Simulation summary

Crystal & Space group & Case & Theory & Remark & Highest-frequency Γ mode without LO–TO splitting [cm⁻¹] \\
\hline
BaSr3Hg4In4 & Pm & on the lattice of BaSr3Zn4In4 & r²SCAN & without LO-TO splitting & 160 \\